First-principles data

We ran PBEsol on ClFHK (#46) and found that its electron band mass is 0.48 mₑ.
We ran r²SCAN on ordered Hf0.75Zr0.25SiS (#107) (+1.6% biaxial strain in the (100) plane) (remark: doubtful) and found that its E_strain is 7.082 meV/atom.
We ran LDA on Nb3ReS8 (#160) (remark: without LO-TO splitting) and found that its highest optical phonon frequency at Γ is 407 cm⁻¹.
We ran WC on AlBi2LuO6 (#123) and found that its calculated band-gap energy is 0.00 eV.
We ran PBEsol on MnNiPdPt (#47) and found that its ρ_calc is 13.03 g/cc, its mean NN distance is 2.633 Å, its unit cell dimension a is 3.657 Å, its b-axis lattice constant is 3.789 Å, its cell length c is 3.817 Å and its average distance from the Mn site to its 12 nearest neighbors is 2.655 Å.
When a 2D form of ordered Mo0.5W0.5S2 (+4.5% uniaxial strain in its plane, at right angles to a shortest lattice vector, other dimensions held) is calculated with HSEsol, the calculated band-gap energy is 1.77 eV.
We ran r²SCAN on HfN3TiV (#164) (P-3m1 order with 33% unlike pairs) and found that its ρ_calc is 8.881 g/cc, its mean NN distance is 2.136 Å, its unit cell dimension a is 3.064 Å and its cell length c is 14.69 Å.
We ran PBEsol on CoNi4Si10 (#71) and found that its V/N is 12.8 Å3/atom.